DFT results

- elemental rhodium (Rh) (Fm3̄m), Ru solute atom at the (111) surface, unreconstructed vicinal (332), close-packed B-type steps (triangular microfacet), terrace width 12.3 Å, one Ru per 8.0 Å of step length, Ru adatom at an hcp terrace site: RPBE on rescaled PBEsol geometries (remark: relaxed with another moment than this method's) μ(Ru) 1.1 μ_B